Computed values

| Formula | Space group | Method | Result |
|---|---|---|---|
| Ga1 Pd6 Te1 | P4/mmm | DFT-r2SCAN | formation energy from the elements -0.33 eV/atom |
| Ca2Pd2Zn3 | C2/m | DFT-r2SCAN | volume-specific absorption cross-section σ_abs/V of a small sphere in H₂O (400–700 nm) 32 μm²/μm³; volume-specific absorption cross-section σ_abs/V of a small sphere in H₂O (700–1350 nm) 4.3 μm²/μm³ |
| Bi1 O4 Yb1 | P2/c | DFT-r2SCAN | d_NN(Bi–O) 2.04 Å; d_NN(Yb–O) 2.29 Å |
| MgHf2Zr6 | P-6m2 | DFT-r2SCAN | density of states at the Fermi level 0.98 per eV per atom |